{"formula": "amorphous InGaZnO4 (cooled at 3 K/ps)", "case": "O atom (neighbours In at 2.05 Å (which has 5 O), In at 2.06 Å (4 O), In at 2.17 Å (5 O); 3.0 Å from the defect) at an O vacancy (charge +2; the missing O was bonded to 2 In, 1 Ga and 1 Zn; nearest metals In at 2.4 Å, In at 2.5 Å, Zn at 2.5 Å, Ga at 2.9 Å and Ga at 3.4 Å), 1 eV broadening, energy scale calibrated to ZnO's measured peak", "xc": "r2SCAN with a full core hole", "remark": "such values missed their lab check; a learned potential made the glass", "E_onset (O K-edge, σ = 0.25 Mb) [eV]": 530.76, "normalized first moment of the O K-edge XAS spectrum over 528–548 eV [eV]": 537.81, "O K-edge NEXAFS peak position (1st of 2) [eV]": 533.0, "photon energy of O K-edge absorption peak 2 of 2 [eV]": 536.1}
{"formula": "a-InGaZnO (In:Ga:Zn = 3:1:2)", "case": "O atom (neighbours Zn at 1.96 Å (which has 5 O), In at 2.05 Å (5 O), In at 2.07 Å (5 O)), defect-free, melt-quenched sample 4, broadened by 1 eV, energy scale aligned to the experimental peak of ZnO", "xc": "LAK with a full core hole on r2SCAN geometries", "remark": "such values missed their lab check; a learned potential made the glass", "E_onset (O K-edge, σ = 0.25 Mb) [eV]": 530.95, "normalized first moment of the O K-edge XAS spectrum over 528–548 eV [eV]": 538.46, "O K-edge NEXAFS peak position (1st of 4) [eV]": 532.1, "photon energy of O K-edge absorption peak 2 of 4 [eV]": 534.6, "energy of the 3rd of 4 peaks in the O K-edge XAS spectrum [eV]": 539.7, "X-ray absorption peak energy E_p (O K edge, 4th of 4 peaks) [eV]": 547.2}
{"formula": "amorphous In-Ga-Zn oxide (In:Ga:Zn = 10:1:1)", "case": "O atom (neighbours Ga at 1.86 Å (which has 4 O), In at 2.06 Å (5 O), In at 2.17 Å (3 O); 3.22 Å from the defect) at an O vacancy (charge 0; the missing O was bonded to 3 In; nearest metals In at 1.4 Å, In at 2.1 Å, In at 2.2 Å, In at 3.2 Å and In at 3.6 Å), 1 eV broadening, energy scale calibrated to ZnO's measured peak", "xc": "r2SCAN with a full core hole", "remark": "such values missed their lab check; a learned potential made the glass", "E_onset (O K-edge, σ = 0.25 Mb) [eV]": 531.34, "normalized first moment of the O K-edge XAS spectrum over 528–548 eV [eV]": 538.16, "O K-edge NEXAFS peak position (1st of 3) [eV]": 534.4, "photon energy of O K-edge absorption peak 2 of 3 [eV]": 537.8, "energy of the 3rd of 3 peaks in the O K-edge XAS spectrum [eV]": 539.5}